Computed values

Within DFT-PBE, the (10-10) surface of 4H-SiC in P63mc (8.0 Å film, hydrogen-capped) is found to have a surface energy relative to the bulk and H2 molecules of -0.068 J/m².

The (111) surface of diamond (carbon) (22.6 Å film with H-terminated surfaces) was studied in MACE-MPA-0+D3(BJ) (machine-learned potential), where its surface energy relative to the bulk and H2 molecules equals -1.577 J/m².

Within DFT-r2SCAN, the (0001) surface of hexagonal-diamond germanium (16.5 Å film with H-terminated surfaces) is found to have a surface energy relative to the bulk and H2 molecules of 0.289 J/m².

Within PET-OMAD-S (machine-learned potential), the (100) surface of SiGe in Pmna (4.0 Å film, hydrogen-capped) is found to have a surface energy relative to the bulk and H2 molecules of 0.220 J/m².